compound; system; theory; remark; result
gaseous CuI2; name: copper diiodide; ωB97M-V//ωB97X-D3(BJ); a ground state's spin is unsure; energy change of the cation on relaxation from the neutral geometry -0.03 eV
t-phase ZrO2 (space group P42/nmc); clamped to the polar phase's (001) plane at -2% biaxial strain, in its own lowest orientation; LDA; not checked against measurements; orientationally averaged ε_∞ 5.61
am-InGaZnO4; "O atom (neighbours Zn at 1.86 Å (which has 3 O), In at 2.04 Å (5 O), In at 2.10 Å (5 O); 3.3 Å from the defect) at an O vacancy (charge +2; the missing O was bonded to 2 In and 1 Ga; nearest metals In at 2.3 Å, Ga at 2.9 Å, In at 3.0 Å, Ga at 3.7 Å and Ga at 3.8 Å)"; HSE06 ΔSCF on r2SCAN geometries; "not checked against measurements; a learned potential made the glass; without the cell's charged background, about 0.2 eV higher per unit of positive charge"; ΔBE(O 1s) relative to the O mean in the defect-free film -0.13 eV
SiHOC(CH3)(CHC(CH3)(O)) on Ru(0001); -; optB88-vdW//rev-vdW-DF2; the same calculation in rev-vdW-DF2 missed its lab check; reaction energy of formation from gaseous CH4, H2O, SiH4 and H2 1.99 eV
solid Zn4(C6H10NO2)4(Me)4 (C6H10NO2 has SMILES O=C([O-])N1CCCCC1); molecular crystal, space group P42/n, 2 formula units per primitive cell; rev-vdW-DF2; -; "calculated density 1.554 g/cm^3; lattice constant a 14.374 Å; lattice constant c 8.628 Å"
gas-phase reaction AsH2(CF3) → AsH2 + CF3; -; a collision-limit estimate on PBE0-D3(BJ); not checked against measurements; "upper-limit estimate of log10(k_∞ / s⁻¹) at T = 200 °C -9.7; upper-limit estimate of log10(k_∞ / s⁻¹) at T = 300 °C -4.9; upper-limit estimate of log10(k_∞ / s⁻¹) at T = 400 °C -1.5"
isolated neutral Ti–Co diatomic system; lowest electronic state found, relative to the separate atoms; scalar-relativistic MP2; "not checked against measurements; less sure, as one determinant describes the pair poorly; far from CCSD(T), as second order isn't enough"; "interaction energy ΔE_int at 1.2 Å 9.051 eV; interaction energy ΔE_int at 1.3 Å 0.213 eV; interaction energy ΔE_int at 1.5 Å -6.427 eV; interaction energy ΔE_int at 1.6 Å -5.519 eV"
L12 Al3Sc Σ5 (210)[001] STGB containing Mo substituted for Sc; 2.68 solute atoms per nm²; LAK + Landauer transport; "the same calculation in r2SCAN missed its lab check on pure metals' clean boundaries; may not be converged"; "additional specific resistance due to the solute 0.7 fΩ m²; RA 2.26 fΩ m²; mean reflection coefficient for electrons 56.5 %; Landauer conductance per unit area 0.2499 ×10¹⁵ S/m²"